At the HSE06 hybrid DFT level, Ni3Sn (P63/mmc) shows a DOS within ~0.4 eV of E$_F$ of 0.383 states/eV per atom.

At the DFT-LDA level, B2AsN (P-4m2) (+1.5% biaxial strain in the (001) plane, other dimensions held) (remark: without LO-TO splitting) shows a highest optical phonon frequency at Γ of 831 cm^-1.

According to r2SCAN meta-GGA, Sc$_4$HfNbCo$_6$ (I4/mmm) (remark: without LO-TO splitting) has a highest optical phonon frequency at Γ of 282 cm^-1.

According to DD-RSH-CAM, AgBi$_3$O$_6$ (P2/m) has a calculated smallest direct gap of 2.069 eV.

At the r2SCAN meta-GGA level, α-CdSO4 (Pmn21) (at 2 GPa) shows a bulk modulus of 87 GPa.

At the MS-B86bl level, Y$_2$GaAl (Fm$\bar{3}$m) shows an E$_{form}$ of -0.51 eV per atom.

At the HSE06 hybrid DFT level, AuAlS$_2$ (R$\bar{3}$m) (biaxial ε$_∥$ = +2%, (0001) plane) shows a calculated smallest direct gap of 3.107 eV.

According to DFT (PBEsol), Cs$_2$CaCd$_2$S$_4$ (C2/m) has an E$_{form}$ of -1.22 eV per atom.